Calculations on the gas-phase ion-pair formation e⁻ + InMe2(NEt2) → InMe2⁻ + NEt2⁺ (rearranged) + e⁻ with B2GP-PLYP-D3(BJ)//ωB97X-D3(BJ) (remark: not checked against measurements) yield an E_th (thermochemical, 0 K) of 6.55 eV.
With PBE0-D3(BJ)//ωB97X-D3(BJ), we obtain for the electron-induced loss of a singly charged hydrogen cation from gas-phase InH2(NH2) leaving neutral InH(NH2) and 2 free electrons (remark: not checked against measurements) an E_th (thermochemical, 0 K) of 16.57 eV.
Calculations on the Rh(PF3)⁺ + CO + 2e⁻ channel in electron ionization of gas-phase Rh(CO)(PF3) with r²SCAN-D4//ωB97X-D3(BJ) (remark: not checked against measurements) yield an E_th (thermochemical, 0 K) of 9.69 eV.
With r²SCAN-D4//ωB97X-D3(BJ), we obtain for the ionizing electron–Si(CF3)F collision producing SiF + CF3⁺ + 2e in the gas phase (remark: not checked against measurements) an E_th (thermochemical, 0 K) of 11.89 eV.
With ωB97M-V//ωB97X-D3(BJ), we obtain for electron-impact cracking of Ti(O)H gas to TiO⁺ + H + 2e⁻ (remark: not checked against measurements) an E_th (thermochemical, 0 K) of 9.44 eV.
Calculations on the gas-phase dissociative ionization e⁻ + RhCp(CO)2 → RhCp(CO) + CO⁺ + 2 e⁻ with ωB97M-V//ωB97X-D3(BJ) (remark: not checked against measurements; a ground state's spin is unsure) yield an E_th (thermochemical, 0 K) of 16.34 eV.
With r²SCAN-D4//ωB97X-D3(BJ), we obtain for the reaction AlHFCl(g) + e⁻ → AlFCl(g) + H⁻(g) (remark: not checked against measurements) an E_th (thermochemical, 0 K) of 2.74 eV.
With ωB97M-V//ωB97X-D3(BJ), we obtain for the AlOCl⁻ + Cl dissociation channel of electron attachment to an isolated AlOCl2 molecule (remark: not checked against measurements) an E_th (thermochemical, 0 K) of 1.70 eV.
With CCSD(T)//ωB97X-D3(BJ), we obtain for the gas-phase ion-pair formation e⁻ + PH2(iPr) → PH(iPr)⁺ (rearranged) + H⁻ + e⁻ (remark: not checked against measurements) an E_th (thermochemical, 0 K) of 10.54 eV.
Calculations on the gas-phase dissociative electron attachment e⁻ + Cu(dmap) → Cu + dmap⁻ (dmap: 1-dimethylamino-2-propoxo) with ωB97M-V//ωB97X-D3(BJ) (remark: not checked against measurements) yield an E_th (thermochemical, 0 K) of 1.32 eV.
Calculations on the gas-phase ion-pair formation e⁻ + Zr(NEtMe)2 → Zr(NEtMe)⁻ + NEtMe⁺ (rearranged) + e⁻ with r²SCAN-D4//ωB97X-D3(BJ) (remark: not checked against measurements; a ground state's spin is unsure) yield an E_th (thermochemical, 0 K) of 8.60 eV.
Calculations on the gas-phase ion-pair formation e⁻ + InMe2(NiPr2) → InMe(NiPr2)⁺ + CH3⁻ + e⁻ with r²SCAN-D4//ωB97X-D3(BJ) (remark: not checked against measurements) yield an E_th (thermochemical, 0 K) of 8.09 eV.